## amorphous InGaZnO4, O atom (bonded to 2 In, 1 Ga and 1 Zn; to 3 In and 1 Ga without the defect; 2.83 Å from the defect) at an O vacancy holding one H (charge -1; as H on metal; the missing O was bonded to 2 In and 1 Zn; nearest metals In at 1.9 Å, Zn at 2.2 Å, In at 2.2 Å, Ga at 3.3 Å and Ga at 3.6 Å)
r²SCAN results
remark: such values missed their lab check; a learned potential made the glass; it may ionize in a larger cell; metals trap two of the electrons, and in HSE06 such forms are almost never as stable as charge +1; includes a lasting rearrangement of the glass
C_Q(¹⁷O): 3.55 MHz
asymmetry parameter η of the electric field gradient tensor: 0.24